DFT results

- CaBeGe (F-43m): TASK reciprocal of the direction-averaged inverse hole effective mass 0.371 mₑ
- AgIn2GaF6 (P-3m1): r2SCAN softest optical mode frequency at q = 0 (negative if unstable) -28.86 cm⁻¹, ⟨ε∞⟩ 3.189, static refractive index n(0) averaged over directions 1.786, extraordinary minus ordinary refractive index -0.062
- tetragonal Ti₄AuCu (P4/mmm): PBEsol softest optical mode frequency at q = 0 (negative if unstable) 83.12 cm⁻¹
- Be4IrTl (F-43m): PET-OMAD-S (machine-learned potential) modulus of rigidity (Hill average) 74.66 GPa, VRH Young's modulus 193.6 GPa, elastic stiffness c11 264.5 GPa, elastic stiffness c12 105.5 GPa, elastic stiffness c44 71.59 GPa, Poisson's ratio (Voigt–Reuss–Hill average) 0.296
- trigonal TiNb₃C₂P₂ (P3m1): MACE-MPA-0 (machine-learned potential) V/N 13.4 Å³ per atom
- tetragonal Nb₅Fe (P4/mmm), (001)-plane biaxial strain: -0.8%: LDA V/N 16.0 Å³ per atom
- tetragonal KCdI₂Br (P4/mmm): PET-MAD-S 1.6 (machine-learned potential) ΔHf -1.27 eV atom⁻¹
- Rb4AuHCl2 (P2/m): r2SCAN softest optical mode frequency at q = 0 (negative if unstable) 30.45 cm⁻¹